Cl-terminated Si(111) (one Cl per surface Si atom), one impact of a neutral 50 eV Ar atom, at normal incidence onto a 0 K slab, aimed 0.1 Å from the highest Si, flight line 0.10 Å from Cl (2.1 Å above the top) and 0.10 Å from Si (at the top), depth below the top host atom, heights above it negative; r2SCAN molecular dynamics (remark: one trajectory, not a mean); ΔE_pot(t = 0.8 fs): -0.01 eV; ΔE_pot(t = 5 fs): 0.06 eV; ΔE_pot(t = 9.2 fs): 1.04 eV; ΔE_pot(t = 13.5 fs): 7.62 eV; ΔE_pot(t = 18.8 fs): 26.82 eV; ΔE_pot(t = 20.1 fs): 25.71 eV